First-principles data

## otherwise H-covered 3C-SiC(001)-2×1, reaction C2H4(g) → C2H4* (addition to dangling bonds; one C atom bonds to the bare site) at a bare Si atom, a neighbouring Si bears H, 1.52 nm² cell
r2SCAN+rVV10 results
TS distance between the C and Si atoms that become bonded: 2.79 angstrom
lower limit of the transition-state imaginary frequency: 102 cm^-1